First-principles data

r2SCAN meta-GGA predicts that the (100) surface plane of cubic Y₂MgTe₄ [Fd3̄m] has a surface formation energy of 0.48 J/m².

r2SCAN+U gives the (100) surface of V2SiO4 [Fd-3m] (remark: may be polar) a surface formation energy of 1.73 J/m².

r2SCAN+rVV10 gives the (111) surface of InGaSnGe2Te [Pmma] a surface formation energy of 0.78 J/m².

r2SCAN+rVV10 gives the (103) surface of Be4P2S [P42/nmc] a surface formation energy of 0.93 J/m².

r2SCAN+D4 predicts that the (201) surface plane of monoclinic diarsenic triselenide (As₂Se₃) [P2₁/m] has a surface formation energy of 0.22 J/m².

r2SCAN meta-GGA gives the (111) surface plane of orthorhombic MnIrSi [Pnma] a surface formation energy of 2.00 J/m².

r2SCAN+rVV10 gives the (001) surface plane of monoclinic CuFeSi₂N₄ [Pc] (remark: may be polar) a surface formation energy of 2.44 J/m².

r2SCAN meta-GGA predicts that the (211) surface plane of cubic YMnAl₄ [F4̄3m] has a surface formation energy of 1.11 J/m².

r2SCAN meta-GGA gives the (01-18) surface of SrNi4O8 [R-3m] a surface formation energy of 0.87 J/m².

r2SCAN meta-GGA predicts that the (201̄) surface plane of monoclinic Sc₂Mn₃Si [C2] has a surface formation energy of 1.63 J/m².

r2SCAN meta-GGA predicts that the (123) surface plane of tetragonal beryllium molybdate (BeMoO₄) [I4̄] has a surface formation energy of 0.44 J/m².

r2SCAN+rVV10 gives the (001) surface plane of monoclinic K₈Ti₉Te₁₈ [Cm] a surface formation energy of 0.35 J/m².

r2SCAN meta-GGA gives the (10-14) surface of rhombohedral BiAlO3 [R3c] a surface formation energy of 1.20 J/m².

r2SCAN meta-GGA gives the (211) surface plane of tetragonal Sc₃Nb₂Fe₈Zn₂ [I4̄] a surface formation energy of 1.99 J/m².

r2SCAN+U gives the (011) surface plane of orthorhombic NiRuSbO₆ [Cmmm] a surface formation energy of 1.28 J/m².

r2SCAN meta-GGA gives the (010) surface plane of monoclinic GaTi₂SbO₈ [P2₁/c] a surface formation energy of 1.19 J/m².

r2SCAN+rVV10 gives the (100) surface of MgHg3Te4 [P-43m] a surface formation energy of 0.23 J/m².

r2SCAN meta-GGA gives the (100) surface plane of tetragonal PtTcO₄ [I4₁md] a surface formation energy of 1.15 J/m².

r2SCAN meta-GGA gives the (100) surface of Mn3Pd [Pmmn] a surface formation energy of 1.72 J/m².

r2SCAN meta-GGA predicts that the (101̄2) surface plane of hexagonal Ti₂Cu₃Al [P6₃/mmc] has a surface formation energy of 2.03 J/m².

r2SCAN meta-GGA gives the (001) surface of BiTi11N11 [P4/nmm] a surface formation energy of 0.37 J/m².

r2SCAN meta-GGA predicts that the (151) surface plane of orthorhombic TiGeSi [Cmcm] has a surface formation energy of 1.40 J/m².

r2SCAN+U predicts that the (100) surface of BiFeO3 [P213] has a surface formation energy of 0.62 J/m².

r2SCAN+U gives the (111̄) surface plane of monoclinic Mg₄NiMn₃O₈ [C2/m] a surface formation energy of 0.94 J/m².